When Sc₄RhPdGa₂ [R3̄m, #166] is calculated with r2SCAN, the interband ε2 (3 eV) is 12 and the interband ε2 (5 eV) is 12.